According to r2SCAN+U, a (100)-oriented surface of cubic CaMo<sub>2</sub>O<sub>4</sub> (Fd-3m, #227) has a specific surface energy of 1.29 J/m².
At the r2SCAN+rVV10 level, tetragonal Zr<sub>2</sub>Ag<sub>3</sub> (P4/nmm, #129) shows a net spin moment of 0.00 Bohr magnetons per atom.
According to the study of a defect (r2SCAN, against HSE06's band edges), Te replacing Se in tetragonal Al<sub>4</sub>C<sub>2</sub>SeS (I-4, #82) has an E<sub>form</sub> (mid-gap Fermi level, growth conditions favoring the defect) of 0.93 eV and a defect formation energy at mid-gap on the lowest-energy site under the most favorable growth conditions of 0.93 eV.
According to r2SCAN+rVV10, magnesium aluminate spinel (remark: with most of the surface rearranged) has a degree of elongation of the equilibrium particle shape of 1, a flatness of the Wulff polyhedron of 1, an average surface energy γ<sub>avg</sub> of the Wulff particle of 1.673 J/m² and a formation energy of a 5 nm nanoparticle of -3.166 eV per atom. Experimentally, it has a mean surface energy of 1.8 J/m² (spinel, surface enthalpy, derived indirectly, oxide melt solution calorimetry).
According to DFT-r2SCAN, a (111)-oriented surface of cubic FeIr<sub>3</sub> (Pm-3m, #221) has an electron work function of 5.22 eV.
At the DFT-r2SCAN level, orthorhombic Cu<sub>2</sub>MnSe<sub>4</sub> (Imma, #74) shows a mean atomic volume of 19.8 Å³ per atom.
At the DFT-HSE06 level, orthorhombic lead scandium antimonate (Pb<sub>2</sub>ScSbO<sub>6</sub>) (Imm2, #44) shows a computed E<sub>gap</sub> of 4.00 eV.
According to DFT-HSE06, bismuthinite (bismuth sulfide) has a computed E<sub>gap</sub> of 1.98 eV. As measured, it has a band gap of 1.3 eV (direct).